N at the Σ11 (113)[1-10] symmetric tilt grain boundary in bcc Mo (interstitial, 1.01 solute atoms per nm²) was studied in r²SCAN, where its minimum N-Mo distance equals 2.12 Å, its nitrogen solute charge by Bader partitioning equals -1.52 e and its GB expansion along the plane normal, referenced to the clean GB equals 0.02 Å.